First-principles data

According to optB86b-vdW, trigonal SnBi2Sb2Se4 [No. 164] has a volumetric mass density of 6.96 g/cm^3, an energy above the convex hull of competing phases of 4 meV atom⁻¹ and a total density of states (TDOS) at E_F of 0.03 per eV per atom.